First-principles data

trigonal CaMgS₂O₈ (P3̄m1, no. 164), substitutional Au impurity at the Mg site, 1/6 substitution; PBEsol+U; net magnetic moment of the simulation cell (spin only): 1 Bohr magnetons; maximum site-projected spin moment: 0.500 Bohr magnetons
KNaSr2Br6 (R3), neutral Br vacancy (site 2 of 2), 30-atom cell; r2SCAN; net magnetic moment of the simulation cell (spin only): 1 Bohr magnetons; maximum site-projected spin moment: 0.059 Bohr magnetons
SrMnCr2O8 (P-3), V substituting for Cr, 1 in 6; PBEsol (remark: not the ground state); net magnetic moment of the simulation cell (spin only): 14 Bohr magnetons; maximum site-projected spin moment: 3.446 Bohr magnetons
BeZn4S3Te2 (R3m), Ag substituting for Zn (site 3 of 4), 6.25% Ag; PBEsol (remark: doubtful: the moment doesn't fit the electron count, so bands are partly filled on this k-mesh); net magnetic moment of the simulation cell (spin only): 0.556 Bohr magnetons; maximum site-projected spin moment: 0.076 Bohr magnetons